crystal; symmetry; case; functional; remark; electron affinity χ [eV]; observed
BiSbTe3; #10; two-dimensional (2D) nanosheet, 2-layer; PBE+D3; -; 3.80; -
ZnGeAs2; -; (110) film, about 8 Å thick; LDA; -; 4.79; -
SnSb2Te4; R-3m; sheet, 1 layer; r2SCAN+rVV10; -; 4.19; -
SnS2; -; neutral Sn-on-S antisite defect (Sn_S) in a sheet, calculated in a cell of 36 atoms; PBE; doubtful; 4.94; -
BN; P-6m2; sheet, 4 layers; HSE06@PBE; doubtful; 1.00; BN (cubic, F-43m): electron affinity = -0.3 eV
α-quartz SiO2(0001) slab; #154; t_film = 9.2 Å; HSE06@PBE; -; 4.27; SiO2 (amorphous): electron affinity = 0.9 eV (300 K, approximate)
Sb4S3Se3; #31; two-dimensional (2D) nanosheet, 2-layer; PBE+D3(BJ); -; 4.26; -
Tl2O; -; N substituting for O in a sheet, 25% N; rSCAN; -; 4.50; -
diamond cubic Si(110) slab; #227; 7.7 Å thick hydrogen-passivated film; rSCAN; -; 3.51; -
Li2PdO2; Immm; (010) surface, 3.8 Å film; PBE; -; 2.50; -
LiSiNO; Pca21; (100) surface, 10.4 Å film; WC; -; 2.43; -
NbTaMgO6(101) slab; #113; t_film = 8.4 Å; LDA; -; 5.23; -